Ag2HgSiSe3S (P1, no. 1) by HSE06 with spin-orbit coupling -> HSE06 direct–fundamental gap difference including SOC 0.10 eV, decrease in the HSE06 bandgap on including SOC 0.02 eV
Pb7Bi4Se13 (C2/m) by HSE06 with spin-orbit coupling -> HSE06 direct–fundamental gap difference including SOC 0.00 eV, decrease in the HSE06 bandgap on including SOC 0.62 eV
Bi6WO12 (R-3) by HSE06 with spin-orbit coupling -> HSE06 direct–fundamental gap difference including SOC 0.35 eV, decrease in the HSE06 bandgap on including SOC 0.59 eV
Cu2ZnSiTe4 (I-4) by HSE06 with spin-orbit coupling -> HSE06 direct–fundamental gap difference including SOC 0.19 eV, decrease in the HSE06 bandgap on including SOC 0.22 eV
PbTi2O6 (Pbcn, no. 60) by HSE06 with spin-orbit coupling -> HSE06 direct–fundamental gap difference including SOC 0.09 eV, decrease in the HSE06 bandgap on including SOC -0.02 eV
InVO4 (Cmcm, no. 63) by HSE06 with spin-orbit coupling -> HSE06 direct–fundamental gap difference including SOC 0.00 eV, decrease in the HSE06 bandgap on including SOC 0.00 eV
BiCuOS (P4/nmm) by HSE06 with spin-orbit coupling -> HSE06 direct–fundamental gap difference including SOC 0.13 eV, decrease in the HSE06 bandgap on including SOC 0.46 eV
spinel CdAl2O4 (Fd-3m) by HSE06 with spin-orbit coupling -> HSE06 direct–fundamental gap difference including SOC 0.00 eV, decrease in the HSE06 bandgap on including SOC 0.00 eV
InAsO3 (R3m, no. 160) by HSE06 with spin-orbit coupling -> HSE06 direct–fundamental gap difference including SOC 0.68 eV, decrease in the HSE06 bandgap on including SOC 0.00 eV
BiSbSi2Te6 (R3, no. 146) by HSE06 with spin-orbit coupling -> HSE06 direct–fundamental gap difference including SOC 0.00 eV, decrease in the HSE06 bandgap on including SOC 0.57 eV
AgCuCdSiSe4 (I-4, no. 82) by HSE06 with spin-orbit coupling -> HSE06 direct–fundamental gap difference including SOC 0.00 eV, decrease in the HSE06 bandgap on including SOC 0.08 eV
Ag2HgSiSe4 (I-42m, no. 121) by HSE06 with spin-orbit coupling -> HSE06 direct–fundamental gap difference including SOC 0.00 eV, decrease in the HSE06 bandgap on including SOC 0.02 eV
K2Nb3Cl9 (C2/m, no. 12) by HSE06 with spin-orbit coupling -> HSE06 direct–fundamental gap difference including SOC 0.03 eV, decrease in the HSE06 bandgap on including SOC 0.01 eV
Zr3N4 (Pnma, no. 62) by HSE06 with spin-orbit coupling -> HSE06 direct–fundamental gap difference including SOC 0.00 eV, decrease in the HSE06 bandgap on including SOC 0.00 eV
Cu2ZnSnSe2S2 (Fmm2, no. 42) by HSE06 with spin-orbit coupling -> HSE06 direct–fundamental gap difference including SOC 0.00 eV, decrease in the HSE06 bandgap on including SOC 0.02 eV
BiMg2O4 (P2221) by HSE06 with spin-orbit coupling -> HSE06 direct–fundamental gap difference including SOC 0.64 eV, decrease in the HSE06 bandgap on including SOC -0.02 eV
BaAs2O6 (C2/c, no. 15) by HSE06 with spin-orbit coupling -> HSE06 direct–fundamental gap difference including SOC 0.00 eV, decrease in the HSE06 bandgap on including SOC 0.00 eV
wurtz-stannite Cu2CdSiS4 by HSE06 with spin-orbit coupling -> HSE06 direct–fundamental gap difference including SOC 0.00 eV, decrease in the HSE06 bandgap on including SOC 0.01 eV
AgZn2BO4 (I-42m) by HSE06 with spin-orbit coupling -> HSE06 direct–fundamental gap difference including SOC 1.01 eV, decrease in the HSE06 bandgap on including SOC 0.03 eV
Al2CO (R-3m, no. 166) by HSE06 with spin-orbit coupling -> HSE06 direct–fundamental gap difference including SOC 0.00 eV, decrease in the HSE06 bandgap on including SOC 0.01 eV
ordered In0.75Al0.25As (P-43m, no. 215) by HSE06 with spin-orbit coupling -> HSE06 direct–fundamental gap difference including SOC 0.00 eV, decrease in the HSE06 bandgap on including SOC 0.12 eV
CaBi2O5 (Pbca, no. 61) by HSE06 with spin-orbit coupling -> HSE06 direct–fundamental gap difference including SOC 0.00 eV, decrease in the HSE06 bandgap on including SOC -0.02 eV
BaAlBO4 (Cm, no. 8) by HSE06 with spin-orbit coupling -> HSE06 direct–fundamental gap difference including SOC 0.04 eV, decrease in the HSE06 bandgap on including SOC 0.00 eV
BiInS2 (R-3m, no. 166) by HSE06 with spin-orbit coupling -> HSE06 direct–fundamental gap difference including SOC 0.00 eV, decrease in the HSE06 bandgap on including SOC -0.07 eV